{"compound": "interstitial hydrogen in low-density amorphous InGaZnO4 (5.24 g/cm³)", "system": "site mean", "method": "HISS", "remark": "a learned potential made the glass; not checked against measurements; some of its traps are shallow in r2SCAN, and may ionise in a larger cell", "E_c − ε(+/-) [eV]": -0.18, "(+1/-1) charge transition level below the conduction band minimum, after any downhill hop in each charge state [eV]": -0.18}